WC-type niobium(III) nitride; r²SCAN+SOC; density of states within about 0.4 eV of the Fermi level: 0.122 states/eV per atom
MgGa5O8 [F-43m]; r²SCAN+D4; density of states within about 0.4 eV of the Fermi level: 0.082 states/eV per atom
Ca4MgCdPd4 [C2/m]; PBEsol; density of states within about 0.4 eV of the Fermi level: 0.427 states/eV per atom; highest zone-centre vibration of the computed cell: 293.3 cm⁻¹; energy of mixing from Ca2MgPd2 and Ca2CdPd2 in the Immm structure: 0.103 meV/atom
VPd3 [Fmmm]; optB86b-vdW; density of states within about 0.4 eV of the Fermi level: 0.935 states/eV per atom; spin polarisation near the Fermi level: 22.45 %; largest spin moment on one atom: 0.508 μB